First-principles data

* N2 as a molecular interstitial in a low-density model of amorphous InGaZnO4 at 5.24 g/cm³, mean over near-void sites: HSE06 + transition-state theory with r2SCAN prefactors (remark: a learned potential made the glass; not checked against measurements; a lower hop is often missed; one hop doesn't show how mobile it is) log10 rate of the lowest-barrier N2 diffusion hop, in s⁻¹, charge state 0, T = 100 °C -13.2, log10 rate of the lowest-barrier N2 diffusion hop, in s⁻¹, charge state 0, T = 250 °C -6.1, log10 rate of the lowest-barrier N2 diffusion hop, in s⁻¹, charge state 0, T = 400 °C -2.1